Simulation summary

Task: estimate the r²SCAN result for SiO2 in P6_222 (under uniaxial strain of +3% in the [0001] direction).
Answer: lattice parameter a 4.999 angstrom, c-axis lattice parameter 5.711 angstrom, ρ 2.421 g/cm^3, mean nearest-neighbour (NN) spacing 1.612 angstrom, shortest bond length from Si to its first coordination sphere 1.612 angstrom and longest Si bond length in the first coordination shell 1.612 angstrom
Measurements on unstrained SiO2 (high quartz (hexagonal, called α in source), P6222) find a density of 2.533 g/cm³ (high-temperature form). Measurements on unstrained SiO2 (β-quartz, P6422) find a = 5, c = 5.46 Å.